monolayer phosphorene on ZrSiTe by r2SCAN+rVV10 with HSE06 band edges (remark: this method failed a lab check: a barrier's change between two contacts, against spectra) → electron barrier 0.971 eV, hole barrier 0.546 eV